## HfRhSn (P-62c, hexagonal), r2SCAN lattice parameters and atomic positions
HSE06 + Boltzmann transport with a constant relaxation time results
remark: the same calculation in r2SCAN missed its lab check on Hall coefficients for a constant mean free path; so anisotropic that a polycrystal's value can lie far from the mean
ordinary weak-field Hall coefficient at 295 K (negative if electron-like) (field along a): -9.07 ×10⁻¹⁰ m³/C
ordinary weak-field Hall coefficient at 295 K (negative if electron-like) (field along c): -15.3 ×10⁻¹⁰ m³/C
ordinary weak-field Hall coefficient at 295 K (negative if electron-like) (averaged over directions): -11.2 ×10⁻¹⁰ m³/C

## alpha-Al3Y, r2SCAN lattice parameters and atomic positions
HSE06 + Boltzmann transport with a constant relaxation time results
remark: the same calculation in r2SCAN missed its lab check on Hall coefficients for a constant mean free path; so anisotropic that a polycrystal's value can lie far from the mean
ordinary weak-field Hall coefficient at 295 K (negative if electron-like) (field along a): 4.15 ×10⁻¹⁰ m³/C
ordinary weak-field Hall coefficient at 295 K (negative if electron-like) (field along c): 2.10 ×10⁻¹⁰ m³/C
ordinary weak-field Hall coefficient at 295 K (negative if electron-like) (averaged over directions): 3.47 ×10⁻¹⁰ m³/C

## Re3N (P-6m2, hexagonal), r2SCAN lattice parameters and atomic positions
r2SCAN + Boltzmann transport with a constant relaxation time results
remark: this method missed its lab check on Hall coefficients for a constant mean free path
ordinary weak-field Hall coefficient at 295 K (negative if electron-like) (field along a): -0.037 ×10⁻¹⁰ m³/C
ordinary weak-field Hall coefficient at 295 K (negative if electron-like) (field along c): -1.82 ×10⁻¹⁰ m³/C
ordinary weak-field Hall coefficient at 295 K (negative if electron-like) (averaged over directions): -0.632 ×10⁻¹⁰ m³/C

## MgPd5P (P4/mmm, tetragonal), r2SCAN lattice parameters and atomic positions
r2SCAN + Boltzmann transport with a constant relaxation time results
remark: this method missed its lab check on Hall coefficients for a constant mean free path; the mean Hall coefficient's sign depends on the scattering that is assumed
ordinary weak-field Hall coefficient at 295 K (negative if electron-like) (field along a): 1.07 ×10⁻¹⁰ m³/C
ordinary weak-field Hall coefficient at 295 K (negative if electron-like) (field along c): -3.23 ×10⁻¹⁰ m³/C
ordinary weak-field Hall coefficient at 295 K (negative if electron-like) (averaged over directions): -0.362 ×10⁻¹⁰ m³/C

## LuNi2B2C (I4/mmm, tetragonal), r2SCAN lattice parameters and atomic positions
r2SCAN + spin-orbit coupling + Boltzmann transport with a constant mean free path results
remark: the same calculation in r2SCAN missed its lab check
ordinary weak-field Hall coefficient at 295 K (negative if electron-like) (field along a): -2.55 ×10⁻¹⁰ m³/C
ordinary weak-field Hall coefficient at 295 K (negative if electron-like) (field along c): -2.24 ×10⁻¹⁰ m³/C
ordinary weak-field Hall coefficient at 295 K (negative if electron-like) (averaged over directions): -2.44 ×10⁻¹⁰ m³/C

## BaCuAs (P63/mmc, hexagonal), r2SCAN lattice parameters and atomic positions
LAK + Boltzmann transport with a constant mean free path results
remark: the same calculation in r2SCAN missed its lab check; without dispersion, so weakly bound layers or chains may lie too far apart; its Fermi surface is small, so slight doping could change this greatly; it has a gap, or nearly one, in some functional, so may be no metal; the mean Hall coefficient's sign depends on the scattering that is assumed; so anisotropic that a polycrystal's value can lie far from the mean
ordinary weak-field Hall coefficient at 295 K (negative if electron-like) (field along a): -228 ×10⁻¹⁰ m³/C
ordinary weak-field Hall coefficient at 295 K (negative if electron-like) (field along c): 231 ×10⁻¹⁰ m³/C
ordinary weak-field Hall coefficient at 295 K (negative if electron-like) (averaged over directions): -75.1 ×10⁻¹⁰ m³/C

## CaHg2 (P6/mmm, hexagonal), r2SCAN lattice parameters and atomic positions
r2SCAN + Boltzmann transport with a constant relaxation time results
remark: this method missed its lab check on Hall coefficients for a constant mean free path
ordinary weak-field Hall coefficient at 295 K (negative if electron-like) (field along a): 1.11 ×10⁻¹⁰ m³/C
ordinary weak-field Hall coefficient at 295 K (negative if electron-like) (field along c): 15.0 ×10⁻¹⁰ m³/C
ordinary weak-field Hall coefficient at 295 K (negative if electron-like) (averaged over directions): 5.74 ×10⁻¹⁰ m³/C

## B2 PdCu (Pm-3m, cubic)
r2SCAN + Boltzmann transport with electron-phonon scattering results
remark: this method missed its lab check on Hall coefficients for a constant mean free path; the functionals disagree on the Hall coefficient's sign
ordinary weak-field Hall coefficient at 295 K (negative if electron-like): -0.432 ×10⁻¹⁰ m³/C
phonon-limited Hall mobility at 295 K: 11 cm²/(V s)

## La3Ir2 (R-3, rhombohedral), r2SCAN lattice parameters and atomic positions
LAK + Boltzmann transport with a constant mean free path results
remark: the same calculation in r2SCAN missed its lab check; the structure isn't fully relaxed
ordinary weak-field Hall coefficient at 295 K (negative if electron-like) (field along a): -2.41 ×10⁻¹⁰ m³/C
ordinary weak-field Hall coefficient at 295 K (negative if electron-like) (field along c): -8.58 ×10⁻¹⁰ m³/C
ordinary weak-field Hall coefficient at 295 K (negative if electron-like) (averaged over directions): -4.47 ×10⁻¹⁰ m³/C

## SrCu (P63/mmc), r2SCAN structure
r2SCAN + Boltzmann transport with a constant mean free path results
remark: this method missed its lab check; without dispersion, so weakly bound layers or chains may lie too far apart; the bands' parts of the mean Hall coefficient nearly cancel, so unequal scattering could change even its sign
ordinary weak-field Hall coefficient at 295 K (negative if electron-like) (field along a): -4.51 ×10⁻¹⁰ m³/C
ordinary weak-field Hall coefficient at 295 K (negative if electron-like) (field along c): 3.52 ×10⁻¹⁰ m³/C
ordinary weak-field Hall coefficient at 295 K (negative if electron-like) (averaged over directions): -1.83 ×10⁻¹⁰ m³/C

## Li3In2 (R-3m), r2SCAN structure
r2SCAN + spin-orbit coupling + Boltzmann transport with a constant relaxation time results
remark: the same calculation in r2SCAN missed its lab check on Hall coefficients for a constant mean free path
ordinary weak-field Hall coefficient at 295 K (negative if electron-like) (field along a): 1.73 ×10⁻¹⁰ m³/C
ordinary weak-field Hall coefficient at 295 K (negative if electron-like) (field along c): 4.84 ×10⁻¹⁰ m³/C
ordinary weak-field Hall coefficient at 295 K (negative if electron-like) (averaged over directions): 2.77 ×10⁻¹⁰ m³/C

## orthorhombic IrSi, r2SCAN cell and atomic positions, with c > a > b
LAK + Boltzmann transport with a constant relaxation time results
remark: the same calculation in r2SCAN missed its lab check on Hall coefficients for a constant mean free path; the lattice has imaginary phonons at 295 K in one or more functionals; so anisotropic that a polycrystal's value can lie far from the mean
ordinary weak-field Hall coefficient at 295 K (negative if electron-like) (field along a): 5.86 ×10⁻¹⁰ m³/C
ordinary weak-field Hall coefficient at 295 K (negative if electron-like) (field along b): 3.04 ×10⁻¹⁰ m³/C
ordinary weak-field Hall coefficient at 295 K (negative if electron-like) (field along c): 3.92 ×10⁻¹⁰ m³/C
ordinary weak-field Hall coefficient at 295 K (negative if electron-like) (averaged over directions): 4.27 ×10⁻¹⁰ m³/C

## Sc2MgGa2 (P4/mbm, tetragonal), r2SCAN lattice parameters and atomic positions
PBEsol + Boltzmann transport with a constant mean free path results
remark: the same calculation in r2SCAN missed its lab check
ordinary weak-field Hall coefficient at 295 K (negative if electron-like) (field along a): 3.23 ×10⁻¹⁰ m³/C
ordinary weak-field Hall coefficient at 295 K (negative if electron-like) (field along c): -4.44 ×10⁻¹⁰ m³/C
ordinary weak-field Hall coefficient at 295 K (negative if electron-like) (averaged over directions): 0.675 ×10⁻¹⁰ m³/C

## Li2PdIn (F-43m, cubic)
RPBE + Boltzmann transport with electron-phonon scattering results
remark: the same calculation in r2SCAN missed its lab check on Hall coefficients for a constant mean free path
ordinary weak-field Hall coefficient at 295 K (negative if electron-like): 1.11 ×10⁻¹⁰ m³/C
phonon-limited Hall mobility at 295 K: 12 cm²/(V s)

## B2 ScAl (Pm-3m), r2SCAN structure
LAK + Boltzmann transport with a constant relaxation time results
remark: the same calculation in r2SCAN missed its lab check on Hall coefficients for a constant mean free path
ordinary weak-field Hall coefficient at 295 K (negative if electron-like): -0.927 ×10⁻¹⁰ m³/C

## RbCu4S3 (P4/mmm, tetragonal), r2SCAN lattice parameters and atomic positions
LAK + Boltzmann transport with a constant relaxation time results
remark: the same calculation in r2SCAN missed its lab check on Hall coefficients for a constant mean free path; so anisotropic that a polycrystal's value can lie far from the mean
ordinary weak-field Hall coefficient at 295 K (negative if electron-like) (field along a): 7.76 ×10⁻¹⁰ m³/C
ordinary weak-field Hall coefficient at 295 K (negative if electron-like) (field along c): 4.52 ×10⁻¹⁰ m³/C
ordinary weak-field Hall coefficient at 295 K (negative if electron-like) (averaged over directions): 6.68 ×10⁻¹⁰ m³/C

## Au2TiAl (Fm-3m, cubic), r2SCAN lattice parameters and atomic positions
r2SCAN + spin-orbit coupling + Boltzmann transport with a constant relaxation time results
remark: the same calculation in r2SCAN missed its lab check on Hall coefficients for a constant mean free path; the lattice has imaginary phonons at 295 K in one or more functionals
ordinary weak-field Hall coefficient at 295 K (negative if electron-like): -3.93 ×10⁻¹⁰ m³/C

## Sr2Au6Zn3 (R-3c, rhombohedral), r2SCAN lattice parameters and atomic positions
PBEsol + Boltzmann transport with a constant relaxation time results
remark: the same calculation in r2SCAN missed its lab check on Hall coefficients for a constant mean free path; the mean Hall coefficient's sign depends on the scattering that is assumed
ordinary weak-field Hall coefficient at 295 K (negative if electron-like) (field along a): -1.12 ×10⁻¹⁰ m³/C
ordinary weak-field Hall coefficient at 295 K (negative if electron-like) (field along c): 2.25 ×10⁻¹⁰ m³/C
ordinary weak-field Hall coefficient at 295 K (negative if electron-like) (averaged over directions): 0.003 ×10⁻¹⁰ m³/C

## YIr2Si2 (P4/nmm), r2SCAN structure
HSE06 + Boltzmann transport with a constant mean free path results
remark: the same calculation in r2SCAN missed its lab check; so anisotropic that a polycrystal's value can lie far from the mean
ordinary weak-field Hall coefficient at 295 K (negative if electron-like) (field along a): 2.78 ×10⁻¹⁰ m³/C
ordinary weak-field Hall coefficient at 295 K (negative if electron-like) (field along c): -0.412 ×10⁻¹⁰ m³/C
ordinary weak-field Hall coefficient at 295 K (negative if electron-like) (averaged over directions): 1.71 ×10⁻¹⁰ m³/C

## Ni3S2 (R32, rhombohedral), r2SCAN lattice parameters and atomic positions
HSE06 + Boltzmann transport with a constant relaxation time results
remark: the same calculation in r2SCAN missed its lab check on Hall coefficients for a constant mean free path
ordinary weak-field Hall coefficient at 295 K (negative if electron-like) (field along a): -1.33 ×10⁻¹⁰ m³/C
ordinary weak-field Hall coefficient at 295 K (negative if electron-like) (field along c): -1.48 ×10⁻¹⁰ m³/C
ordinary weak-field Hall coefficient at 295 K (negative if electron-like) (averaged over directions): -1.38 ×10⁻¹⁰ m³/C

## LaNiPO (P4/nmm, tetragonal), r2SCAN lattice parameters and atomic positions
r2SCAN + spin-orbit coupling + Boltzmann transport with a constant mean free path results
remark: the same calculation in r2SCAN missed its lab check; a component's sign depends on the scattering that is assumed; so anisotropic that a polycrystal's value can lie far from the mean; numerically unsure, as it hardly conducts in one direction
ordinary weak-field Hall coefficient at 295 K (negative if electron-like) (field along a): -0.121 ×10⁻¹⁰ m³/C
ordinary weak-field Hall coefficient at 295 K (negative if electron-like) (field along c): -0.949 ×10⁻¹⁰ m³/C
ordinary weak-field Hall coefficient at 295 K (negative if electron-like) (averaged over directions): -0.397 ×10⁻¹⁰ m³/C

## ScCoB4 (Pbam, orthorhombic), r2SCAN-relaxed structure, c < a < b
PBEsol + Boltzmann transport with a constant mean free path results
remark: the same calculation in r2SCAN missed its lab check; the mean Hall coefficient's sign depends on the scattering that is assumed
ordinary weak-field Hall coefficient at 295 K (negative if electron-like) (field along a): -0.957 ×10⁻¹⁰ m³/C
ordinary weak-field Hall coefficient at 295 K (negative if electron-like) (field along b): 3.06 ×10⁻¹⁰ m³/C
ordinary weak-field Hall coefficient at 295 K (negative if electron-like) (field along c): -4.01 ×10⁻¹⁰ m³/C
ordinary weak-field Hall coefficient at 295 K (negative if electron-like) (averaged over directions): -0.638 ×10⁻¹⁰ m³/C

## Hf2Ni2Sn (P4/mbm, tetragonal), r2SCAN lattice parameters and atomic positions
LAK + Boltzmann transport with a constant mean free path results
remark: the same calculation in r2SCAN missed its lab check; so anisotropic that a polycrystal's value can lie far from the mean
ordinary weak-field Hall coefficient at 295 K (negative if electron-like) (field along a): 0.657 ×10⁻¹⁰ m³/C
ordinary weak-field Hall coefficient at 295 K (negative if electron-like) (field along c): 13.4 ×10⁻¹⁰ m³/C
ordinary weak-field Hall coefficient at 295 K (negative if electron-like) (averaged over directions): 4.89 ×10⁻¹⁰ m³/C

## YB12 (Fm-3m, cubic), r2SCAN lattice parameters and atomic positions
HSE06 + Boltzmann transport with a constant relaxation time results
remark: the same calculation in r2SCAN missed its lab check on Hall coefficients for a constant mean free path
ordinary weak-field Hall coefficient at 295 K (negative if electron-like): -4.56 ×10⁻¹⁰ m³/C

## LiGe (I41/amd, tetragonal), r2SCAN lattice parameters and atomic positions
LAK + Boltzmann transport with a constant relaxation time results
remark: the same calculation in r2SCAN missed its lab check on Hall coefficients for a constant mean free path
ordinary weak-field Hall coefficient at 295 K (negative if electron-like) (field along a): 7.56 ×10⁻¹⁰ m³/C
ordinary weak-field Hall coefficient at 295 K (negative if electron-like) (field along c): 2.38 ×10⁻¹⁰ m³/C
ordinary weak-field Hall coefficient at 295 K (negative if electron-like) (averaged over directions): 5.83 ×10⁻¹⁰ m³/C

## Li2CdPb (F-43m), r2SCAN structure
r2SCAN + spin-orbit coupling + Boltzmann transport with a constant mean free path results
remark: the same calculation in r2SCAN missed its lab check; the lattice has imaginary phonons at 295 K in one or more functionals
ordinary weak-field Hall coefficient at 295 K (negative if electron-like): -42.4 ×10⁻¹⁰ m³/C

## Sr2Cu6P5 (I4/mmm, tetragonal), r2SCAN lattice parameters and atomic positions
HSE06 + Boltzmann transport with a constant relaxation time results
remark: the same calculation in r2SCAN missed its lab check on Hall coefficients for a constant mean free path
ordinary weak-field Hall coefficient at 295 K (negative if electron-like) (field along a): 8.98 ×10⁻¹⁰ m³/C
ordinary weak-field Hall coefficient at 295 K (negative if electron-like) (field along c): 5.14 ×10⁻¹⁰ m³/C
ordinary weak-field Hall coefficient at 295 K (negative if electron-like) (averaged over directions): 7.70 ×10⁻¹⁰ m³/C

## NbPd2 (Immm, orthorhombic), r2SCAN-optimized geometry with lattice parameters a < b < c
LAK + Boltzmann transport with a constant relaxation time results
remark: the same calculation in r2SCAN missed its lab check on Hall coefficients for a constant mean free path; the mean Hall coefficient's sign depends on the scattering that is assumed; so anisotropic that a polycrystal's value can lie far from the mean
ordinary weak-field Hall coefficient at 295 K (negative if electron-like) (field along a): -0.487 ×10⁻¹⁰ m³/C
ordinary weak-field Hall coefficient at 295 K (negative if electron-like) (field along b): -1.37 ×10⁻¹⁰ m³/C
ordinary weak-field Hall coefficient at 295 K (negative if electron-like) (field along c): 0.521 ×10⁻¹⁰ m³/C
ordinary weak-field Hall coefficient at 295 K (negative if electron-like) (averaged over directions): -0.446 ×10⁻¹⁰ m³/C

## Sr3Al2Ge2 (Immm, orthorhombic), r2SCAN-optimized geometry with lattice parameters a < b < c
PBEsol + Boltzmann transport with a constant relaxation time results
remark: the same calculation in r2SCAN missed its lab check on Hall coefficients for a constant mean free path; so anisotropic that a polycrystal's value can lie far from the mean
ordinary weak-field Hall coefficient at 295 K (negative if electron-like) (field along a): 4.00 ×10⁻¹⁰ m³/C
ordinary weak-field Hall coefficient at 295 K (negative if electron-like) (field along b): -2.01 ×10⁻¹⁰ m³/C
ordinary weak-field Hall coefficient at 295 K (negative if electron-like) (field along c): 5.10 ×10⁻¹⁰ m³/C
ordinary weak-field Hall coefficient at 295 K (negative if electron-like) (averaged over directions): 2.36 ×10⁻¹⁰ m³/C

## KGa (Pnma, orthorhombic), r2SCAN-relaxed structure, b < c < a
r2SCAN + spin-orbit coupling + Boltzmann transport with a constant relaxation time results
remark: the same calculation in r2SCAN missed its lab check on Hall coefficients for a constant mean free path; the mean Hall coefficient's sign depends on the scattering that is assumed; may not be converged; so anisotropic that a polycrystal's value can lie far from the mean; numerically unsure, as it hardly conducts in one direction
ordinary weak-field Hall coefficient at 295 K (negative if electron-like) (field along a): 36.0 ×10⁻¹⁰ m³/C
ordinary weak-field Hall coefficient at 295 K (negative if electron-like) (field along b): -29.0 ×10⁻¹⁰ m³/C
ordinary weak-field Hall coefficient at 295 K (negative if electron-like) (field along c): 27.9 ×10⁻¹⁰ m³/C
ordinary weak-field Hall coefficient at 295 K (negative if electron-like) (averaged over directions): 11.6 ×10⁻¹⁰ m³/C

## half-Heusler MgNiBi
RPBE + Boltzmann transport with electron-phonon scattering results
remark: the same calculation in r2SCAN missed its lab check on Hall coefficients for a constant mean free path
ordinary weak-field Hall coefficient at 295 K (negative if electron-like): 2.10 ×10⁻¹⁰ m³/C
phonon-limited Hall mobility at 295 K: 18 cm²/(V s)

## CaPdPb (Pnma, orthorhombic), r2SCAN cell and atomic positions, with c > a > b
r2SCAN + Boltzmann transport with a constant mean free path results
remark: this method missed its lab check; the bands' parts of the mean Hall coefficient nearly cancel, so unequal scattering could change even its sign
ordinary weak-field Hall coefficient at 295 K (negative if electron-like) (field along a): 0.162 ×10⁻¹⁰ m³/C
ordinary weak-field Hall coefficient at 295 K (negative if electron-like) (field along b): -2.28 ×10⁻¹⁰ m³/C
ordinary weak-field Hall coefficient at 295 K (negative if electron-like) (field along c): -4.08 ×10⁻¹⁰ m³/C
ordinary weak-field Hall coefficient at 295 K (negative if electron-like) (averaged over directions): -2.06 ×10⁻¹⁰ m³/C